Simulation summary

Crystal, Symmetry, System, Theory, Remark, Result
"loss of one O atom from adsorbed MoO2Br2 to the Mo(321) surface, leaving MoOBr2* and O*, at a bromine precoverage of 6.3 atoms per nm²", -, 1.11 nm² of surface per periodic cell, harmonic transition-state theory on optB88-vdW//rev-vdW-DF2, "the same calculation in rev-vdW-DF2 missed its lab check on clean surfaces' barriers; the layer rearranges into a higher form than its reference, and a lower one may exist; may be too fast, as any rise to the separated fragments isn't counted", "log₁₀ of the forward rate constant kf (s⁻¹) at 200 °C 6.8; log₁₀ of the forward rate constant kf (s⁻¹) at 300 °C 7.8; log₁₀ of the forward rate constant kf (s⁻¹) at 400 °C 8.4; log10(reaction probability per collision from the gas) at 300 °C, site blocking by the layer ignored 0.0"
amorphous In2O3, -, "In atom (bonded to 6 O at 2.05 to 2.25 Å), defect-free, quenched sample 7", r²SCAN with semicore states, "such values missed their lab check, which had only other elements; a learned potential made the glass", quadrupole coupling constant C_Q of ¹¹⁵In 150 MHz
bare Ir(111), -, "ordered monolayer of the alkyne C12H5F17 (R-C≡CH → RCC* + ½ H2, R = 1H,1H,2H,2H-perfluorodecyl), 2.62 molecules per nm², 1 per cell", optB88-vdW on rev-vdW-DF2 geometries, this kind of calculation missed its lab check; such changes were mostly too negative; noisy by about 0.05 eV, work-function modification Δϕ due to the coating -0.58 eV
vapor-phase oxidative addition (OA) step Mo(CH2CHCHCH2)2 + H2O → MoH(CH2CHCHCH2)2(OH), -, -, PBE0-D3(BJ)//ωB97X-D3(BJ), the same calculation in ωB97M-V missed its lab check on activation energies, activation enthalpy at 298 K relative to the separated reactants on the triplet surface 100.5 kJ mol⁻¹
reaction CoCp(CO)2* → CoCp(CO)* + CO* on Si-terminated CoSi2(111) precovered with 8.1 H per nm², -, 1.49 nm² of surface per periodic cell, rev-vdW-DF2, the layer has a lower arrangement that the search missed, d(Co–C) at the transition state for the bond being cleaved 2.08 Å; modulus of the imaginary harmonic frequency of the transition structure on a rigid slab 101 cm⁻¹; Bader charge on the adsorbate in the transition state (net) -1.19 e; zero-point vibrational energy correction to the forward reaction barrier -0.04 eV
ZrO2 with the monoclinic P21/c structure and dual cation substitution by Ca (3.12%) and Nb (6.25%), -, "relaxed lattice parameters and positions (zero stress), one Zr29Nb2CaO64 SQS, no configurational averaging", HSE06 on r²SCAN+rVV10 geometries, not checked against measurements, total energy relative to the ferroelectric orthorhombic phase (Pca21) -57.7 meV per formula unit
gaseous ZrF4(NCMe), -, name: (acetonitrile)tetrafluorozirconium, r²SCAN-D4//ωB97X-D3(BJ), not checked against measurements, vertical detachment energy of the isomerized anion 3.11 eV
extra antimony atom in phosphosilicate glass with a 1:8 P-to-Si ratio, -, "charge state q = +3, electron chemical potential at midgap, average over the cells' most stable sites", HSE06 on r²SCAN geometries, not checked against measurements; the glass is a bond-switching model, E_sol vs. isolated Sb atom 2.94 eV
gaseous Fe(C13H21)(P5) (C13H21 has SMILES CC(C)(C)c1cc[c-](C(C)(C)C)c1), -, "from the crystal with space group Pca21, 4 formula units per primitive cell, an ordered model of a disordered crystal", rev-vdW-DF2, -, total dipole moment μ_tot 4.14 D; mean Fe–P bond distance 2.373 Å; mean Fe–C bond distance 2.087 Å
h-boron nitride, "P63/mmc, #194", "N_B–N_B center, at the measured lattice, charge -1, spin 1/2, about C1 symmetry, nucleus: N with 2 B at 1.42 to 1.44 Å and 1 N at 1.46 Å, 4.13 Å from the atom with the most spin", PBEsol on HSE06 geometries, "a lower, rearranged state exists", isotropic hyperfine parameter A_iso of ¹⁴N 11.0 MHz; axial part b of the ¹⁴N hyperfine interaction (A∥ = a_iso + 2b) 0.88 MHz; CQ(¹⁴N) 4.14 MHz; N↑ − N↓ in the atom's Voronoi cell 0.017 electrons
CH3CHI adsorbed on Rh(111) precovered with 2.5 Me-amd per nm², -, "1.57 nm² cell, Me-amd: N,N'-dimethylacetamidinate", rev-vdW-DF2, -, "d(C_ads–Rh_surf), shortest 2.02 Å; d(I_ads–Rh_surf), shortest 2.65 Å; largest C-H bond length inside the adsorbate 1.11 Å; C–C bond distance in the adsorbate 1.51 Å; internal C-I bond length of the adsorbate 2.25 Å"
cubic cobalt monosilicide (CoSi), "P213, #198", "B20 structure, shear plane (001), shear direction [010], other stress components held at zero", GGA-PBEsol, -, shear force per unit deformed area at 1.4% shear strain 1.82 GPa; shear force per unit deformed area at 3.5% shear strain 4.51 GPa; shear force per unit deformed area at 7% shear strain 8.77 GPa; shear force per unit deformed area at 10.5% shear strain 12.4 GPa; shear force per unit deformed area at 14% shear strain 15.2 GPa; shear force per unit deformed area at 15.8% shear strain 15.9 GPa